[phonons alone in PBEsol, with the spins held in order, at 300 K] Ni4PdPt [Amm2]: phonon-limited electrical resistivity at room temperature = 4.21 μΩ-cm, phonon-limited electron mean free path at room temperature = 39.6 nm